DFT results

| Formula | Symmetry | System | Theory | Remark | Defect formation energy [eV] |
|---|---|---|---|---|---|
| Zn4TeSe3 | No. 215 | neutral antisite Te on the Se sublattice, supercell size: 32 atoms, reference: pure elements | PBE | - | 0.55 |
| V2HfSi | No. 225 | neutral Si-site vacancy, supercell size: 32 atoms, reference: pure elements | PET-OMat-S (machine-learned potential) | - | 4.67 |
| pyrite-type GeO2 | - | neutral O-site vacancy, in the oxygen-rich limit, using a cell of 24 atoms | PBEsol | - | 3.97 |
| WMoTe4 | P-6m2 | neutral Te vacancy (next to 3 W), 24-atom cell, from the pure elements | optB88-vdW | doubtful: it includes the strain energy of another functional's geometry | 2.81 |
| SnSSe | No. 186 | neutral Se-site vacancy, biaxially strained by +1.6% in the (0001) plane (ordered-cell indices), supercell of 24 atoms, chemical potentials of the pure elements | LDA | doubtful: it includes the strain energy of another functional's geometry | 1.34 |
| Co7Al9 | No. 221 | neutral antisite Co on the Al sublattice (next to 8 Al and 6 Co), in the cobalt-rich limit, using a cell of 32 atoms | PBEsol | - | -2.78 |
| Ga2TeS | P-6m2 | neutral Ga interstitial, under +1.5% of biaxial strain in the (0001) plane (on the ordered crystal's own axes), 32-atom cell, from the pure elements | PET-OMat-S+D3(BJ) (machine-learned potential) | - | 0.76 |
| tetragonal BaTiO3 | P4mm | neutral O vacancy (next to 1 Ti), 30-atom cell, from the pure elements | MACE-MPA-0 (machine-learned potential) | - | 4.83 |